Simulation summary

## a-InGaZnO₄ cooled at a rate of 3 × 10¹² K/s, O atom (bonded to 2 In and 1 Ga; 3.77 Å from the defect) at interstitial H (charge -1; as H on metal; nearest metals Zn at 1.8 Å, In at 2.0 Å, Zn at 2.1 Å, Ga at 3.1 Å and Ga at 3.4 Å)
HSE06 on r²SCAN geometries results
remark: such values missed their lab check; a learned potential made the glass; usually not the lowest form at this charge; includes a lasting rearrangement of the glass
electric quadrupole coupling constant C_Q of the O-17 nucleus: 5.58 MHz

## a-SiO₂ slab with 4.1 surface OH per nm², Mo(CO)6 adsorbed on a full inhibitor layer of butylphosphonic acid (bound by BuPO3H2 + OH* → PC4H10O3* + H2O; 3.4 per nm²), less one molecule per cell,, 1.45 nm² supercell, gas pressure 10 Pa
transition-state theory on ωB97M-V//r²SCAN+rVV10 results
remark: not checked against measurements; one patch of a glass that a learned potential made; the slab has a lower form; with estimated vibrations
log10 of the equilibrium fractional coverage of the molecular (non-dissociated) precursor state at 250 °C, ignoring its reactions: -3.8